Calculated properties

[PBEsol] Y4RuCu3 (space group No. 123): density of states within about 0.2 eV of the Fermi energy = 0.654 states/eV per atom, isotropic shear modulus μ (Hill approximation) = 39.40 GPa, Young's modulus (Voigt–Reuss–Hill average) = 102.6 GPa, elastic modulus C11 = 146.6 GPa, elastic modulus C12 = 57.39 GPa, elastic modulus C13 = 60.39 GPa